First-principles data

With G0W0 from r²SCAN, we obtain for AlGeAsO₆ (space group Pc, monoclinic) a theoretical G₀W₀ gap of 4.28 eV.
With r²SCAN+DMFT at 600 K with a fixed double counting, we obtain for B2 cobalt aluminide (space group Pm3̄m, cubic) (double counting: fixed, kelvin: 600, wavelength: 633) a paramagnetic gap from the DMFT optics calculation of 0.0 eV, a DMFT reflectance at 633 nm of 54 % and an optical spectral weight ratio SW_DMFT/SW_band (0.5 eV cutoff) of 88 %. Experiment gives CoAl (Pm-3m) a band gap of 0 eV (metallic, no gap).
Calculations on chudobaite Mg₅(HAsO₄)₂(AsO₄)₂·10H₂O with HSE yield a cell volume per atom of 9 Å³/atom.
Calculations on Zr₅CTe₃ (space group Pnma, orthorhombic) with r²SCAN yield a magnetic moment of 0.0 Bohr magnetons per atom.